- cubic SrTaO3: r2SCAN net magnetization 0.00 Bohr magnetons per atom
- LaMn2Ge2 in I4/mmm, tetragonal: r2SCAN net magnetization 0.00 Bohr magnetons per atom [experiment: saturation moment per atom 0.6 μB (ThCr2Si2 type, powder, 4.2 K, at 20 kOe, Faraday method)]
- CsFeVO4 in C2: r2SCAN+U net magnetization 0.00 Bohr magnetons per atom
- K2CoO3 in C2/m, monoclinic: r2SCAN+rVV10 net magnetization 0.00 Bohr magnetons per atom